Computed values

With HISS, we obtain for a fluorine-on-oxygen substitution ($\mathrm{F_{O}}$) (site 1 of 7) in Al$_{2}$Ti$_{2}$GeO$_{9}$ in C2/m (1 in 18) (remark: doubtful: the cell isn't fully relaxed) a calculated largest gap near E$_{F}$ of 2.576 eV, a calculated energy gap between occupied and unoccupied states of 2.576 eV, a net spin magnetic moment per cell of 1 μB and a largest on-site spin moment of 0.722 μB. With HSE06, we obtain for a RuCuAl$_{2}$(110) slab in Fm$\bar{3}$m (8.4 Å film) (remark: doubtful: it includes the strain energy of another functional's geometry) a surface energy of 1.5 J/m^2. Calculations on a CdO(101) slab in I4/m (10.4 Å film) with vdW-DF3-opt2 (remark: doubtful: it includes the strain energy of another functional's geometry) yield a surface energy of 0.6 J/m^2. Experimentally, CdO (Fm-3m) has a mean surface energy of 0.5 J/m² (rough surface enthalpy from heat of dissolution of powder, heat of solution calorimetry). With HSE06, we obtain for the (110) surface of ZrPdIn2 in P4/mmm (6.8 Å film) an E$_{vac}$ − E$_{F}$ of 4.1 eV. With r²SCAN, we obtain for a Pd$_{6}$Au$_{2}$Ag(100) slab in C2/m (8.4 Å film) an avg. NN distance r$_{NN}$ of 2.741 angstrom, a film thickness (nucleus to nucleus) of 7.037 angstrom and a shortest interatomic distance of 2.703 angstrom. With LDA, we obtain for the (010) surface of Ga3Al2PAs4 in Cm (8.0 Å film) (remark: doubtful: it includes the strain energy of another functional's geometry) a surface energy of 0.9 J/m^2. Calculations on a HfTaC$_{2}$(110) slab in P4/nmm (6.8 Å film) with r²SCAN+SOC (remark: doubtful) yield an E$_{vac}$ − E$_{F}$ of 3.4 eV. With LDA, we obtain for Mg substituting for Sn in chalcopyrite ZnSnAs2 in I-42d (1 in 8) (remark: doubtful: it includes the strain energy of another functional's geometry) an energy of substitution of 0.3 eV. Calculations on a Sc$_{2}$NiIn$_{2}$Sn$_{4}$(100) slab in Cmmm (4.2 Å film) with LDA (remark: doubtful: it includes the strain energy of another functional's geometry) yield a surface energy of 1.1 J/m^2. With PBEsol, we obtain for Sn$_{2}$Si$_{3}$C$_{2}$Ge$_{3}$ in I$\bar{4}$m2 a volume of 19 Å^3/atom. Calculations on a tungsten-on-vanadium substitution ($\mathrm{W_{V}}$) in tetragonal zircon BiVO$_{4}$ (25% W) with M08-HX yield a calculated largest gap near E$_{F}$ of 2.557 eV, a calculated energy gap between occupied and unoccupied states of 0.000 eV, a net spin magnetic moment per cell of 1 μB and a largest on-site spin moment of 0.592 μB. Calculations on Ti$_{2}$GaGe$_{3}$ in Pm with OFR2 yield an average DOS within approximately ±0.4 eV of the Fermi level of 0.350 states/eV per atom. Calculations on PtSbAs in P2$_{1}$3 with LDA yield a volume of 20 Å^3/atom. Calculations on an ultrathin sheet of In$_{3}$GaSe$_{3}$S in Pmc2$_{1}$ (1 layer) with HSE06+D3 (remark: doubtful) yield a CBM depth below vacuum of 4.1 eV. With HSE06, we obtain for a neutral tellurium antisite on the mercury site ($\mathrm{Te_{Hg}}$) in Hg$_{2}$STe in I$\bar{4}$2d (32-atom cell) (remark: doubtful) a net spin magnetic moment per cell of 0.000 μB. Calculations on a zinc-on-tin substitution ($\mathrm{Zn_{Sn}}$) in L12 Pt$_{3}$Sn in Pm$\bar{3}$m (11.1% Zn) with BEEF-vdW yield an average DOS within approximately ±0.4 eV of the Fermi level of 0.443 states/eV per atom. Calculations on In$_{2}$SnBr$_{2}$I$_{2}$ in C2/m with HSE06 yield an a-axis length of 16.28 angstrom, a lattice parameter b of 4.426 angstrom, a lattice parameter c of 8.302 angstrom, a density ρ of 4.614 g/cm³, an avg. NN distance r$_{NN}$ of 3.145 angstrom and an interaxial angle β in the conventional cell of 113.6 °. Calculations on a sheet of Sr2SnI6 in C2/m (2 layers) with HSE06+D3 yield an effective mass of electrons of 0.49 m0. Calculations on Zn$_{2}$GaNO$_{2}$ in Cmc2$_{1}$ with r²SCAN yield a ΔH$_{f}$ of -1.3 eV per atom. Calculations on a Co$_{4}$Zn(110) slab in I4/m (11.8 Å film) with r²SCAN yield a magnetic moment of 1.4 μB per atom. Calculations on a neutral vacancy on the oxygen sublattice ($\mathrm{V_{O}}$) (site 1 of 4) in MgZn$_{3}$Si$_{2}$O$_{8}$ in C2 (28-atom cell) with B3LYP yield a calculated largest gap near E$_{F}$ of 4.595 eV and a calculated energy gap between occupied and unoccupied states of 4.595 eV. With r²SCAN, we obtain for Ti$_{3}$Nb$_{3}$Ge$_{2}$Si in P$\bar{6}$2m an a-axis length of 6.839 angstrom, a lattice parameter c of 3.606 angstrom, a density ρ of 6.772 g/cm³, an avg. NN distance r$_{NN}$ of 2.598 angstrom and a shortest interatomic distance of 2.483 angstrom. Calculations on an iridium-on-zirconium substitution ($\mathrm{Ir_{Zr}}$) in BaZrO$_{3}$ in I4/mcm (1 in 6) with r²SCAN+rVV10 yield a net spin magnetic moment per cell of 1 μB and a largest on-site spin moment of 0.533 μB. With HSE06@PBE, we obtain for the (010) surface of TaNbO5 in P21/m (5.7 Å film) a calculated direct gap E$_{g}$,dir of 4.516 eV. Calculations on a CoCr$_{2}$Se$_{4}$(001) slab in C2/m (10.9 Å film) with HSE06 (remark: doubtful: the cells may differ in a second way, such as a distortion that only some of them made, so their differences needn't come from the stated change) yield a spin polarization ratio near the Fermi energy of 99.99 % and a largest on-site spin moment of 3.101 μB. Calculations on a rubidium-on-barium substitution ($\mathrm{Rb_{Ba}}$) in NiAs-type BaO (1 in 18) with SevenNet-l3i5 (machine-learned potential) yield an energy of substitution of 2.8 eV. With PBEsol, we obtain for a (010) film of TlF (about 9 Å thick, with In for the outermost Tl) an IP of 5.5 eV. Calculations on a neutral germanium antisite on the silicon site ($\mathrm{Ge_{Si}}$) (site 2 of 3) in Co$_{2}$Ni$_{2}$Si$_{3}$Ge$_{5}$ in Cm (36-atom cell) with HISS yield an average DOS within approximately ±0.4 eV of the Fermi level of 0.175 states/eV per atom. With r²SCAN, we obtain for a K$_{2}$Na$_{2}$ThO$_{4}$(001) slab in C2/m (7.1 Å film) an IP of 2.8 eV. Calculations on Nb substituting for Si in Cu2CdSiS4 in Pmn21 (1 in 4) with HSE06 yield a calculated largest gap near E$_{F}$ of 1.275 eV, a calculated energy gap between occupied and unoccupied states of 1.275 eV, a net spin magnetic moment per cell of 1 μB and a largest on-site spin moment of 0.631 μB. Measurements on undoped Cu2CdSiS4 (wurtz-stannite, Pmn21) find a band gap of 2.45 eV (300 K, indirect). Calculations on Na$_{3}$BiO$_{4}$ in I4/mmm with r²SCAN yield a 50th-percentile optical transition energy of 5.286 eV. With PET-OMat-S (machine-learned potential), we obtain for Sn$_{3}$Ge$_{6}$Si$_{14}$P in P1 (middle pair) a pair association energy (negative favors association) of 0.508 eV.